Calculated properties

Crystal & Symmetry & Case & Method & Bulk elastic modulus [GPa] \\
\hline
LaIr$_2$Si$_2$ & P4/nmm & - & GGA-PBE & 165 \\
UCo$_2$BeSi & P4/nmm & no spin & r²SCAN & 175 \\
Pd4Au5Sn3 & P4/mmm & no spin & r²SCAN & 137 \\
Zr$_3$B$_4$S & R$\bar{3}$m & - & GGA-PBE & 199 \\